Calculated properties

CoHf2Ni (#123)
functional: r²SCAN
states at the Fermi level per eV per atom of its element (Hf 5d): 0.79
states at the Fermi level per eV per atom of its element (Co 3d): 0.25
states at the Fermi level per eV per atom of its element (Ni 3d): 0.61

C15H12N2O4 (#2)
functional: r²SCAN+rVV10 shifted to the HSE06 gap
refractive index at long wavelengths: 1.80
electronic permittivity: 3.24
refractive index at 589 nm: 1.87
birefringence at long wavelengths: 0.309
birefringence at 589 nm: 0.370
Abbe number: 12